Simulation summary

Calculations on an O atom (bonded to 2 In and 1 Ga; 2.55 Å from the defect) at interstitial H (charge -1; as H on metal; nearest metals Ga at 1.5 Å, Ga at 2.1 Å, In at 2.8 Å, Ga at 2.8 Å and In at 2.9 Å) in In-Ga-O in the amorphous phase (In:Ga at. ratio 1:2) with r²SCAN (remark: such values missed their lab check; a learned potential made the glass; usually not the lowest form at this charge) yield a ¹⁷O QCC (C_Q) of 5.44 MHz and a quadrupolar asymmetry of 0.50. Calculations on an O atom (bonded to 1 In, 1 Ga and 2 Zn; 2.48 Å from the defect) at an O vacancy (charge +2; the missing O was bonded to 1 Ga and 3 Zn; nearest metals Zn at 2.0 Å, Zn at 2.5 Å, Zn at 2.7 Å, Ga at 2.8 Å and Ga at 3.1 Å) in amorphous indium gallium zinc oxide with an atomic ratio of In:Ga:Zn = 1:3:6 with LAK on r2SCAN geometries (remark: such values missed their lab check; a learned potential made the glass; includes a lasting rearrangement of the glass; the sign means little, as η is near 1) yield a ¹⁷O QCC (C_Q) of -1.52 MHz. Calculations on an O atom (bonded to 2 In and 1 Zn; 3.89 Å from the defect) at an O vacancy holding one H (charge +1; as H on metal; the missing O was bonded to 2 In and 1 Ga; nearest metals Ga at 1.7 Å, In at 2.1 Å, Zn at 3.3 Å, In at 3.4 Å and In at 3.6 Å) in a-InGaZnO4 (low density, 4.75 g/cc) with r²SCAN (remark: such values missed their lab check; a learned potential made the glass; includes a lasting rearrangement of the glass) yield a ¹⁷O QCC (C_Q) of 5.47 MHz and a quadrupolar asymmetry of 0.51. Calculations on an O atom (bonded to 1 In and 2 Ga; 3.68 Å from the defect) at an O vacancy holding one H (charge -1; as H on metal; the missing O was bonded to 1 In, 1 Ga and 2 Zn; nearest metals In at 1.8 Å, Zn at 2.0 Å, Zn at 2.3 Å, Ga at 2.7 Å and Ga at 3.5 Å) in amorphous indium gallium zinc oxide with an atomic ratio of In:Ga:Zn = 2:1:1 with HSE06 on r2SCAN geometries (remark: such values missed their lab check; a learned potential made the glass; it may ionize in a larger cell; metals trap two of the electrons, and in HSE06 such forms are almost never as stable as charge +1) yield a ¹⁷O QCC (C_Q) of 3.70 MHz. Calculations on an O atom (bonded to 1 Ga and 3 Zn; 3.55 Å from the defect) at an O vacancy holding one H (charge +1; as H on metal; the missing O was bonded to 3 Ga; nearest metals Ga at 1.8 Å, Ga at 2.0 Å, Ga at 2.2 Å, Ga at 3.1 Å and Zn at 3.1 Å) in amorphous indium gallium zinc oxide with an atomic ratio of In:Ga:Zn = 1:4:1 with HSE06 on r2SCAN geometries (remark: such values missed their lab check; a learned potential made the glass) yield a ¹⁷O QCC (C_Q) of 2.77 MHz. With LAK on r2SCAN geometries, we obtain for an O atom (bonded to 3 In; 2.84 Å from the defect) at an O vacancy holding two H (charge 0; as two H on metals; the missing O was bonded to 3 In and 1 Zn; nearest metals In at 2.1 Å, In at 2.2 Å, Zn at 2.3 Å, In at 3.1 Å and In at 3.2 Å) in amorphous In-Ga-Zn oxide (In:Ga:Zn = 10:1:1) (remark: such values missed their lab check; a learned potential made the glass) a ¹⁷O QCC (C_Q) of 4.34 MHz. Calculations on an O atom (bonded to 2 Ga; 2.82 Å from the defect) at an O vacancy (charge +2; the missing O was bonded to 3 Ga; nearest metals Ga at 2.4 Å, Ga at 2.5 Å, Ga at 2.6 Å, Ga at 2.8 Å and Zn at 3.0 Å) in Ga-Zn-O in the amorphous phase (Ga:Zn at. ratio 2:1) with HSE06 on r2SCAN geometries (remark: such values missed their lab check; a learned potential made the glass; includes a lasting rearrangement of the glass) yield a ¹⁷O QCC (C_Q) of -5.39 MHz. Calculations on an O atom (bonded to 2 Ga and 1 Zn; 3.44 Å from the defect) at interstitial H (charge -1; as a hydroxyl; nearest metals Ga at 2.3 Å, Zn at 2.5 Å, Ga at 2.8 Å, Zn at 2.8 Å and Ga at 2.9 Å) in amorphous In-Ga-Zn oxide (In:Ga:Zn = 1:3:2) with HSE06 on r2SCAN geometries (remark: such values missed their lab check; a learned potential made the glass; metals trap two of the electrons, and in HSE06 such forms are almost never as stable as charge +1) yield a ¹⁷O QCC (C_Q) of 5.75 MHz.